Simulation summary

[HSE06] Zr2InAl [I-4m2], point defect Cd_In, x_Cd = 11.1%: average DOS within approximately ±0.4 eV of the Fermi level = 0.447 states/eV per atom
[v2-sregTM] Ti3B4 [C2/m], point defect Cl_B (9-fold site), sublattice concentration 1/20: average DOS within approximately ±0.4 eV of the Fermi level = 0.327 states/eV per atom
[MVS] Lu5Si3 [P6_3/mcm], point defect As_Si, x_As = 16.7%: average DOS within approximately ±0.4 eV of the Fermi level = 0.441 states/eV per atom
[r2SCAN+SOC] Ta8Nb2C7S [C2/m], pair arrangement: intermediate: average DOS within approximately ±0.4 eV of the Fermi level = 0.346 states/eV per atom
[PBEsol] Ti6CN2 [P4_2/mnm], point defect P_N, sublattice concentration 1/8: average DOS within approximately ±0.4 eV of the Fermi level = 0.560 states/eV per atom
[r2SCAN+D3(BJ)-ATM] La3InO3 [C2/m] (remark: doubtful): average DOS within approximately ±0.4 eV of the Fermi level = 0.261 states/eV per atom
[r2SCAN] Hf2V3Fe [R-3m], point defect Zr_Hf, sublattice concentration 1/8: average DOS within approximately ±0.4 eV of the Fermi level = 0.989 states/eV per atom
[r2SCAN] Ti2Ni [I4/mcm], neutral point defect N_i, 24-atom host supercell: average DOS within approximately ±0.4 eV of the Fermi level = 1.233 states/eV per atom
[PBEsol] Mg5Y3 [Cmmm], neutral point defect V_Mg (site 1 of 3), 32-atom host supercell: average DOS within approximately ±0.4 eV of the Fermi level = 0.911 states/eV per atom
[LDA] Zr5S2 [C2/c]: average DOS within approximately ±0.4 eV of the Fermi level = 0.738 states/eV per atom
[r2SCAN] Nb2MoCo [Fm-3m], point defect Zr_Nb, sublattice concentration 1/16: average DOS within approximately ±0.4 eV of the Fermi level = 0.630 states/eV per atom, spin polarization near E_F = 31.14 %, total spin moment m_s of the cell = 9.249 μ_B, maximum local spin moment = 1.494 μ_B
[HSE03] Hf4GaGeC2 [P-6m2], Zr substituting for Hf (site 2 of 2), 1 in 16: average DOS within approximately ±0.4 eV of the Fermi level = 0.282 states/eV per atom
[BEEF-vdW] Rh8Ni6SnGe [Cmmm]: average DOS within approximately ±0.4 eV of the Fermi level = 1.372 states/eV per atom, spin polarization near E_F = -6.90 %, maximum local spin moment = 0.535 μ_B
[PBEsol] SrCa3Au2Zn6 [Pm]: average DOS within approximately ±0.4 eV of the Fermi level = 0.558 states/eV per atom
[SCAN] Pt7Sb [Fm-3m], point defect In_Sb, x_In = 25%: average DOS within approximately ±0.4 eV of the Fermi level = 0.945 states/eV per atom
[r2SCAN] Co5Ni2Ga [Amm2], neutral point defect Co_Ni (site 1 of 2), 32-atom host supercell: average DOS within approximately ±0.4 eV of the Fermi level = 0.792 states/eV per atom, spin polarization near E_F = -61.02 %, total spin moment m_s of the cell = 40.39 μ_B, maximum local spin moment = 1.991 μ_B
[r2SCAN] Ta2MoRh9 [P4/mmm], neutral Ta vacancy, 48-atom cell: average DOS within approximately ±0.4 eV of the Fermi level = 0.649 states/eV per atom
[PBEsol] FePtNi4 [P2/m]: average DOS within approximately ±0.4 eV of the Fermi level = 1.077 states/eV per atom, spin polarization near E_F = -56.27 %, shear modulus (VRH average) = 103.4 GPa, E_Hill = 269.4 GPa, maximum local spin moment = 2.952 μ_B, Poisson's ratio ν_H in the Hill approximation = 0.303
[LDA] Pt2Se3Te [Pm]: average DOS within approximately ±0.4 eV of the Fermi level = 0.320 states/eV per atom
[r2SCAN+SOC] V5Ru6Si [Cmmm], neutral V vacancy (next to 8 Ru and 6 V), 36-atom cell: average DOS within approximately ±0.4 eV of the Fermi level = 0.868 states/eV per atom
[r2SCAN+SOC] Ta2AlC MAX phase [P63/mmc], Pb substituting for Al, 1 in 8: average DOS within approximately ±0.4 eV of the Fermi level = 0.333 states/eV per atom
[PBEsol] Sr2ZrAlO6 [Fm-3m], V substituting for Zr, 1 in 4: average DOS within approximately ±0.4 eV of the Fermi level = 0.404 states/eV per atom
[PBEsol] MgSc2Ni [P4/mmm], neutral point defect H_i, 32-atom host supercell: average DOS within approximately ±0.4 eV of the Fermi level = 0.764 states/eV per atom
[r2SCAN] PbPdO2 [Imma], neutral point defect V_Pd, 32-atom host supercell: average DOS within approximately ±0.4 eV of the Fermi level = 0.335 states/eV per atom